Calculated properties

At the r2SCAN+rVV10 level, At2 Cs4 O1 (I4/mmm, No. 139) shows a volume of 46.9 A^3/atom.
According to r2SCAN+rVV10, Al2 S2 Se1 (C2/m, No. 12) has a volume of 21.2 A^3/atom.
According to DFT (r2SCAN), Co2 Ni1 Sc4 (R-3m, No. 166) has a volume of 17.1 A^3/atom.
At the DFT (r2SCAN) level, Cr1 Ir1 Ti2 (P4/mmm, No. 123) shows a volume of 14.4 A^3/atom.
At the DFT (r2SCAN) level, Hf1 Ni1 Pd1 (Amm2, No. 38) shows a volume of 15.3 A^3/atom.
According to DFT (r2SCAN), Ni2 Sn1 U2 (P4/mbm, No. 127) has a volume of 19.7 A^3/atom.
According to r2SCAN+rVV10, Ge1 Na2 Se3 (P2_1/c, No. 14) has a volume of 25.9 A^3/atom.
At the DFT (r2SCAN) level, Ir3 O9 Sr2 (I23, No. 197) shows a volume of 13.8 A^3/atom.
According to r2SCAN+U+rVV10, Br8 Cs1 Ge2 Mn1 (P-1, No. 2) has a volume of 33.0 A^3/atom.
At the DFT (r2SCAN) level, C3 Sc2 Ta1 (C2/m, No. 12) shows a volume of 12.0 A^3/atom.
At the DFT (r2SCAN) level, Ag1 Ga1 Zn4 (C2/c, No. 15) shows a volume of 15.8 A^3/atom.
According to r2SCAN+rVV10, K3 Lu1 P2 (Ibam, No. 72) has a volume of 32.7 A^3/atom.
According to DFT (r2SCAN), Co1 La4 Pt3 (Pmm2, No. 25) has a volume of 24.7 A^3/atom.
At the DFT (r2SCAN) level, Fe3Pd4Cu2 (C2/m) shows a volume of 13.4 A^3/atom.
At the DFT (r2SCAN) level, Ga1 Pd9 Sn2 (P4/mmm, No. 123) shows a volume of 15.6 A^3/atom.
At the r2SCAN+rVV10 level, Br6 Cs1 Hg1 Pa1 (P-31c, No. 163) shows a volume of 40.5 A^3/atom.
According to DFT (r2SCAN), Au6 Sc1 Zn8 (R-3, No. 148) has a volume of 17.7 A^3/atom.
At the r2SCAN+U level, K2 Ni1 O4 Pb1 (C2, No. 5) shows a volume of 16.4 A^3/atom.
At the r2SCAN+U level, Fe1 O6 Ru1 Sr2 (C2/m, No. 12) shows a volume of 12.1 A^3/atom.
According to DFT (r2SCAN), Ca1 Mg3 Sc2 (P4/mmm, No. 123) has a volume of 25.7 A^3/atom.
At the DFT (r2SCAN) level, NiPt3Ge2 (Ibam) shows a volume of 14.8 A^3/atom.
At the r2SCAN+rVV10 level, Au1 Cs1 P2 S7 (C2/c, No. 15) shows a volume of 26.1 A^3/atom.
At the r2SCAN+rVV10 level, Na3 Np1 Sc3 Se8 (R-3m, No. 166) shows a volume of 24.6 A^3/atom.
At the r2SCAN+rVV10 level, Br1 H6 N2 Na1 (C2/c, No. 15) shows a volume of 11.9 A^3/atom.